| Formula | Symmetry | Functional | Result |
|---|---|---|---|
| Pd8CuBi2 | C2/m | r2SCAN | bismuth 6p occupation number per atom 3.1; Bi 6p-band center vs. E_F (occupied states) -4.49 eV |
| RuPdGa2 | P4/mmm | r2SCAN | average Bader charge of Ru -0.57 e; average Bader charge of Pd -0.59 e; average Bader charge of Ga 0.58 e |
| SrMg2AuSn | I4mm | r2SCAN | density of states at the Fermi energy 0.41 per eV per atom |
| Cs2Ca2P6O18·2H2O | P21/c | HSE06 | computed VBM–CBM gap 7.23 eV |
| Ca2ZrSi4O12 | P21/m | r2SCAN | 11 component of the elastic stiffness tensor in Voigt notation 129 GPa; 12 component of the elastic stiffness tensor in Voigt notation 70.1 GPa; 13 component of the elastic stiffness tensor in Voigt notation 56.7 GPa; 22 component of the elastic stiffness tensor in Voigt notation 186 GPa; 23 component of the elastic stiffness tensor in Voigt notation 62.8 GPa; 33 component of the elastic stiffness tensor in Voigt notation 151 GPa |
| InIr2Te3 | P-3m1 | r²SCAN+rVV10 | mean atomic volume 23.8 Å³/atom |
| ZnIn2VO6 | P1 | r²SCAN+U | zinc 3d occupation number per atom 9.9; centre of gravity of the occupied Zn 3d states with respect to the top of the valence band -5.43 eV; indium 5s occupation number per atom 0.5; centre of gravity of the occupied In 5s states with respect to the top of the valence band -6.03 eV; indium 5p occupation number per atom 0.7; centre of gravity of the occupied In 5p states with respect to the top of the valence band -4.54 eV |
| Ag2Zn | C2/c | r2SCAN | computed VBM–CBM gap 0.00 eV |